Task: estimate the DFT-r2SCAN result for an O atom (bonded to 2 In and 2 Ga; 3.58 Å from the defect) at interstitial H (charge +1; as a hydroxyl; nearest metals Zn at 2.3 Å, In at 2.6 Å, Ga at 2.6 Å, Zn at 2.7 Å and In at 3.0 Å) in amorphous InGaZnO4 cooled from the melt at 270 K/ps (remark: not checked against measurements; a learned potential made the glass; without the cell's charged background, about 0.2 eV higher per unit of positive charge; with the core hole its sign may differ).
Answer: initial-state O 1s binding-energy shift (relative to its element's mean in the defect-free film) -0.01 eV and initial-state O 1s binding-energy shift (relative to the same atom without the defect) 0.06 eV